First-principles data

orthorhombic Y2Co2NiB6 (Cmmm, #65) by r2SCAN => calculated electronic band gap 0.00 eV
monoclinic Pb2CoWO6 (C2/m, #12) by HSE06 => calculated electronic band gap 2.82 eV
rhombohedral ZnInAsSe (R3m, #160) by HSE06 with spin-orbit coupling => calculated electronic band gap 0.89 eV
orthorhombic SrPtSn (Pnma, #62) by r2SCAN => calculated electronic band gap 0.00 eV
monoclinic KPrSiSe4 (P21, #4) by r2SCAN (remark: 4f levels left out) => calculated electronic band gap 2.56 eV
weberite-type Cd2Sb2O7 by HSE06 => calculated electronic band gap 2.58 eV
6-MnP4 (P-1) by HSE06 => calculated electronic band gap 1.63 eV [observed: band gap 0.54 eV (triclinic 6-layer (6L), single crystal, 300 to 420 K, thermal gap, twice the resistivity activation energy, resistivity vs temperature)]
monoclinic MgGa2SnN4 (Pc, #7) by r2SCANh => calculated electronic band gap 2.50 eV
NaTmTi2O6 (Pmn21) by HSE06+D3 (remark: 4f levels left out) => calculated electronic band gap 4.18 eV
tetragonal Sr24Ti7GeO40 (I-4m2, #119) by r2SCANh => calculated electronic band gap 4.40 eV
cubic AgPd3O4 (Pm-3n, #223) by r2SCAN => calculated electronic band gap 0.00 eV
Ba2ZnO3 (C2/c) by HSE06 => calculated electronic band gap 4.41 eV
orthorhombic Cd12Zn3NiTe16 (Fmm2, #42) by HSE06 => calculated electronic band gap 1.40 eV
RbBiSiS4 (P21/c) by HSE06 => calculated electronic band gap 2.80 eV
cubic Ca4Ta6O19 (I23, #197) by r2SCANh => calculated electronic band gap 4.16 eV
triclinic Cu8FeGa7O16 (P1, #1) by HSEsol => calculated electronic band gap 1.02 eV
orthorhombic LaPtO3 (Pbcm, #57) by HSE06 => calculated electronic band gap 1.00 eV
Li3GaGeO5 (Pna21) by HSE06 => calculated electronic band gap 5.29 eV
monoclinic Ag2HgGeSe3S (Cm, #8) by HSE06+D3 => calculated electronic band gap 0.85 eV
trigonal Mg2ZnO3 (P-3m1, #164) by DD-RSH-CAM with spin-orbit coupling => calculated electronic band gap 6.71 eV
scheelite ThGeO4 by HSE06 => calculated electronic band gap 6.12 eV
tetragonal spinel CoMn2O4 by r2SCAN => calculated electronic band gap 0.00 eV
hexagonal CuHf3N2 (P63/mmc, #194) by HSE06 => calculated electronic band gap 0.00 eV
orthorhombic LaRhGe (Pnma, #62) by r2SCAN => calculated electronic band gap 0.00 eV